Calculated properties

With r2SCAN+rVV10//rev-vdW-DF2, we obtain for NO adsorbed on C6H6-precovered Mo(110) with 1.7 C6H6 per nm² (surface cell area 1.75 nm²) (remark: the same calculation in rev-vdW-DF2 missed its lab check on clean surfaces; the clean surface's cell may differ in width) a shift in adsorption energy vs. the clean surface (positive if weaker) of -0.17 eV.

With optB88-vdW//rev-vdW-DF2, we obtain for SiH2Cl2(ads) → SiHCl2(ads) + H(ads) on Si-terminated Mo3Si(110), CO-precovered at 3.0 nm⁻² (surface cell area 1.35 nm²) (remark: the same calculation in rev-vdW-DF2 missed its lab check on clean surfaces' barriers; an adsorbed state may be short-lived; it may split as it lands; the top lies below the separated reactants or products) an energy barrier for the surface reaction from the adsorbed initial state of 0.12 eV.